DFT results

rev-vdW-DF2 gives H2 adsorbed on Mo(110) precovered with 2.3 (EtCp) per nm² (1.75 nm² cell) (remark: an adsorbed state may be short-lived; it may split as it lands) a shortest interfacial H–Mo bond, adsorbate H to surface Mo of 1.85 Å and a length of the H–H bond in the adsorbed state of 0.89 Å.